First-principles data

Compound  System  Functional  Remark  Rigid-wall hopping barrier for one step, O staying in its cation tetrahedron [mJ/m²]
the 180° domain wall on (010) in polar orthorhombic (Pca21) HfO2  with the tetragonal pattern kept and the polar layers shifted by half a cell, strained across the polar axis by 0% along a and +3% along b  HSE06 on r²SCAN+rVV10 geometries  not checked against measurements  6.7